crystal & symmetry & theory & result \\
\hline
C16H28N2O4 & P-1 & r²SCAN+rVV10 & mean Bader effective charge Q_B of C 0.30 e; mean Bader effective charge Q_B of H 0.08 e; mean Bader effective charge Q_B of O -1.18 e; mean Bader effective charge Q_B of N -1.10 e \\
Pt6Sr2Ge3 & P-62m & DFT-r2SCAN & mean Bader effective charge Q_B of Sr 1.41 e; mean Bader effective charge Q_B of Pt -0.67 e; mean Bader effective charge Q_B of Ge 0.39 e \\
SnAlV4 & P4/mmm & DFT-r2SCAN & mean Bader effective charge Q_B of V 0.19 e; mean Bader effective charge Q_B of Al -0.03 e; mean Bader effective charge Q_B of Sn -0.74 e \\
Al4Pd2Y3 & C2/m & DFT-r2SCAN & mean Bader effective charge Q_B of Y 1.63 e; mean Bader effective charge Q_B of Pd -2.24 e; mean Bader effective charge Q_B of Al -0.10 e \\
ordered Sc2In0.5Al0.5N & P-6m2 & DFT-r2SCAN & mean Bader effective charge Q_B of Sc 1.59 e; mean Bader effective charge Q_B of In -1.14 e; mean Bader effective charge Q_B of Al -1.21 e; mean Bader effective charge Q_B of N -2.00 e \\
AlCs6Sb3 & P21/m & r²SCAN+rVV10 & mean Bader effective charge Q_B of Cs 0.67 e; mean Bader effective charge Q_B of Al 1.44 e; mean Bader effective charge Q_B of Sb -1.82 e \\
AuLa3S6 & P-1 & r²SCAN+rVV10 & mean Bader effective charge Q_B of La 1.94 e; mean Bader effective charge Q_B of Au 0.42 e; mean Bader effective charge Q_B of S -1.04 e \\
TaBaF7 & Pa-3 & DFT-r2SCAN & mean Bader effective charge Q_B of Ba 1.80 e; mean Bader effective charge Q_B of Ta 3.29 e; mean Bader effective charge Q_B of F -0.73 e \\
RhLa6Cl11 & C2/m & r²SCAN+rVV10 & mean Bader effective charge Q_B of La 1.77 e; mean Bader effective charge Q_B of Rh -2.21 e; mean Bader effective charge Q_B of Cl -0.76 e \\
C6H6CdCl2N4 & P21/c & r²SCAN+rVV10 & mean Bader effective charge Q_B of Cd 1.25 e; mean Bader effective charge Q_B of C 0.65 e; mean Bader effective charge Q_B of N -1.31 e; mean Bader effective charge Q_B of H 0.25 e; mean Bader effective charge Q_B of Cl -0.69 e \\
CaGeF6 & Fm-3m & DFT-r2SCAN & mean Bader effective charge Q_B of Ca 1.74 e; mean Bader effective charge Q_B of Ge 2.84 e; mean Bader effective charge Q_B of F -0.76 e \\
A15 Mo3Ge & Pm-3n & DFT-r2SCAN & mean Bader effective charge Q_B of Mo 0.21 e; mean Bader effective charge Q_B of Ge -0.63 e \\
C14H20O2S & P1 & r²SCAN+rVV10 & mean Bader effective charge Q_B of C 0.00 e; mean Bader effective charge Q_B of H 0.06 e; mean Bader effective charge Q_B of O -1.24 e; mean Bader effective charge Q_B of S 1.30 e \\
Ti6InGa & Pm-3 & DFT-r2SCAN & mean Bader effective charge Q_B of Ti 0.58 e; mean Bader effective charge Q_B of In -1.75 e; mean Bader effective charge Q_B of Ga -1.75 e \\
Pt2Zr3Sc & Pmc21 & DFT-r2SCAN & mean Bader effective charge Q_B of Sc 1.53 e; mean Bader effective charge Q_B of Zr 1.45 e; mean Bader effective charge Q_B of Pt -2.94 e \\
Al9Y2Sr & R-3m & DFT-r2SCAN & mean Bader effective charge Q_B of Sr 1.25 e; mean Bader effective charge Q_B of Y 1.40 e; mean Bader effective charge Q_B of Al -0.45 e \\
Cu2Pd & I4/mmm & DFT-r2SCAN & mean Bader effective charge Q_B of Pd -0.30 e; mean Bader effective charge Q_B of Cu 0.15 e \\
Ir2RhLa6 & C2/c & DFT-r2SCAN & mean Bader effective charge Q_B of La 0.99 e; mean Bader effective charge Q_B of Rh -1.81 e; mean Bader effective charge Q_B of Ir -2.07 e \\
IrMo2B2 & P4/mbm & DFT-r2SCAN & mean Bader effective charge Q_B of Mo 0.95 e; mean Bader effective charge Q_B of Ir -0.94 e; mean Bader effective charge Q_B of B -0.48 e \\
Ti5CoPd4 & Pmm2 & DFT-r2SCAN & mean Bader effective charge Q_B of Ti 1.26 e; mean Bader effective charge Q_B of Co -1.02 e; mean Bader effective charge Q_B of Pd -1.31 e \\
Sc3Ce2Si4 & Pnma & DFT-r2SCAN & mean Bader effective charge Q_B of Ce 1.28 e; mean Bader effective charge Q_B of Sc 1.47 e; mean Bader effective charge Q_B of Si -1.74 e \\
PdRuNb & C2/m & DFT-r2SCAN & mean Bader effective charge Q_B of Nb 1.31 e; mean Bader effective charge Q_B of Ru -0.72 e; mean Bader effective charge Q_B of Pd -0.59 e \\
barium cerium niobate & I4/m & r²SCAN+U & mean Bader effective charge Q_B of Ba 1.58 e; mean Bader effective charge Q_B of Ce 2.08 e; mean Bader effective charge Q_B of Nb 2.87 e; mean Bader effective charge Q_B of O -1.35 e \\
Ni9Ge2Sb & P4/mmm & DFT-r2SCAN & mean Bader effective charge Q_B of Ni -0.09 e; mean Bader effective charge Q_B of Ge 0.20 e; mean Bader effective charge Q_B of Sb 0.38 e \\
SrIn2Se4 & I422 & r²SCAN+rVV10 & mean Bader effective charge Q_B of Sr 1.57 e; mean Bader effective charge Q_B of In 1.11 e; mean Bader effective charge Q_B of Se -0.95 e \\
C3H5N2NaO4S & P21/c & r²SCAN+rVV10 & mean Bader effective charge Q_B of Na 0.90 e; mean Bader effective charge Q_B of C 0.26 e; mean Bader effective charge Q_B of O -1.39 e; mean Bader effective charge Q_B of N -0.82 e; mean Bader effective charge Q_B of H 0.40 e; mean Bader effective charge Q_B of S 3.46 e \\
Fe2TaIn & Fm-3m & DFT-r2SCAN & mean Bader effective charge Q_B of Fe -0.34 e; mean Bader effective charge Q_B of Ta 0.71 e; mean Bader effective charge Q_B of In -0.03 e \\
Mg2Y3La & P4/mmm & DFT-r2SCAN & mean Bader effective charge Q_B of La 0.01 e; mean Bader effective charge Q_B of Y 0.64 e; mean Bader effective charge Q_B of Mg -0.96 e \\
cobalt metaborate & C2/c & r²SCAN+U & mean Bader effective charge Q_B of Co 1.45 e; mean Bader effective charge Q_B of B 2.43 e; mean Bader effective charge Q_B of O -1.58 e \\
CaNi2B & P6222 & DFT-r2SCAN & mean Bader effective charge Q_B of Ca 1.33 e; mean Bader effective charge Q_B of Ni -0.39 e; mean Bader effective charge Q_B of B -0.55 e \\
In5Co2La4 & P2/m & DFT-r2SCAN & mean Bader effective charge Q_B of La 1.25 e; mean Bader effective charge Q_B of Co -0.91 e; mean Bader effective charge Q_B of In -0.64 e \\
BiSn2In & I-42d & r²SCAN+rVV10 & mean Bader effective charge Q_B of In 0.16 e; mean Bader effective charge Q_B of Sn 0.03 e; mean Bader effective charge Q_B of Bi -0.22 e \\